First-principles data

- Mg3ZnHg2S4Se2 [P1]: hybrid DFT (HSE06) calculated minimum direct energy gap 2.505 eV, harmonic mean of the directional hole effective masses 0.534 m0
- LiTaO2 [P63/mmc]: rMGGAC calculated minimum direct energy gap 2.321 eV
- diphosphorus trisulfide [P21/c, No. 14]: PBE0 calculated minimum direct energy gap 3.946 eV
- silicon disulfide [P42/nmc, No. 137], keeping the GeS2 lattice: HSE06+D3(BJ) calculated minimum direct energy gap 2.828 eV
- Pb2CdZnSe4 [Pm, No. 6], at 1 gigapascals: rMS-RPBEl calculated minimum direct energy gap 1.938 eV
- C8H16N2O8S2 [P-1, No. 2], -1.5% [001] uniaxial strain: r2SCAN+D3(BJ) calculated minimum direct energy gap 3.701 eV
- CuGaSnSe4 [I-4, No. 82]: DFT (PBEsol) calculated minimum direct energy gap 0.317 eV
- Ga7AlSe5S3 [P3m1, No. 156], [1-100]–[11-20] shear strain: +4.5%: MS2 calculated minimum direct energy gap 1.786 eV
- bismuth oxyfluoride [R-3m, No. 166], [1-100]–[0001] shear strain: +3%: PBEsol+D3 calculated minimum direct energy gap 2.787 eV; vs experimental value: unstrained BiOF (P4/nmm): band gap = 3.64 eV
- Si7Ge2Sn5 [R3m], at 3 GPa: evGW0@r2SCAN calculated minimum direct energy gap 0.588 eV
- Be4CdS5 [P3m1, No. 156]: DD-PBE0 calculated minimum direct energy gap 2.351 eV
- Rb2PdNiH6 [P-3m1]: hybrid DFT (HSE06) calculated minimum direct energy gap 0.678 eV, Voigt–Reuss–Hill shear modulus 11.62 GPa, VRH-averaged elastic modulus E 30.26 GPa, elastic modulus C11 35.58 GPa, elastic modulus C12 12.78 GPa, elastic modulus C13 6.62 GPa
- Si2CN4 [Aea2, No. 41], +1% [010] uniaxial strain: DFT (LDA) calculated minimum direct energy gap 4.294 eV
- In3GaTeSe2S [P2/m, No. 10]: HSE06+D3 calculated minimum direct energy gap 1.190 eV
- C17H15NO4 [P1, No. 1], (001) plane strained biaxially by -2%: B3LYP calculated minimum direct energy gap 3.708 eV
- YSc2Ga2N5 [R3m, No. 160], keeping the YSc2In2N5 lattice: r2SCAN+rVV10 calculated minimum direct energy gap 1.440 eV
- anticotunnite lithium oxide, +1.5% strain along the [001] axis, no transverse cell relaxation: r2SCAN-L calculated minimum direct energy gap 6.114 eV
- Sr2LuInTe4 [P2/m, No. 10], at 1 gigapascals: HSE12s (remark: doubtful: the gap is so narrow that the bands may be crossed or inverted) calculated minimum direct energy gap 0.821 eV
- Cu2ZnZrSe4 [I-42m]: vdW-DF-cx calculated minimum direct energy gap 0.811 eV
- CuGaC4N4 [P-43m]: v2-sregTM calculated minimum direct energy gap 3.221 eV
- BaCaSc4O8 [F-43m, No. 216]: DFT (r2SCAN) calculated minimum direct energy gap 4.356 eV
- Ga5Al3Te3Se5 [P3m1, No. 156], [11-20]–[1-100] shear strain: +2.4%: PBEsol+D3(BJ) calculated minimum direct energy gap 0.438 eV
- SnAsS3 [C2/m, No. 12]: vdW-DF-cx calculated minimum direct energy gap 1.181 eV
- Ge2ZnO3 [P21/m, No. 11], keeping the Sn2ZnO3 lattice: hybrid DFT (HSE06) calculated minimum direct energy gap 2.573 eV, harmonic mean of the directional hole effective masses 2.829 m0